formula, space group, method, centroid of the occupied Sb 5p PDOS (EF = 0) [eV], electron occupation of the 4s subshell per arsenic atom, centroid of the occupied As 4s PDOS (EF = 0) [eV], electron occupation of the 4p subshell per arsenic atom, centroid of the occupied As 4p PDOS (EF = 0) [eV]
Zr4CSb2As, "P-3m1, trigonal", r2SCAN, -2.84, 1.5, -11.98, 3.7, -4.05